First-principles data

| compound | case | theory | remark | initial-state contribution to the O 1s binding energy shift from the average over O atoms in the defect-free film [eV] | initial-state contribution to the O 1s binding energy shift, referenced to the same atom with no defect present [eV] |
|---|---|---|---|---|---|
| low-density non-crystalline InGaZnO4 (mass density 5.53 g/cm³) | O atom (bonded to 3 In; 3.33 Å from the defect) at interstitial H (charge +1; as a hydroxyl; nearest metals Ga at 2.3 Å, Ga at 2.3 Å, Zn at 2.5 Å, In at 2.9 Å and In at 3.0 Å) | r²SCAN | not checked against measurements; a learned potential made the glass; includes a lasting rearrangement of the glass; without the cell's charged background, about 0.2 eV higher per unit of positive charge; with the core hole its sign may differ | -0.38 | 0.19 |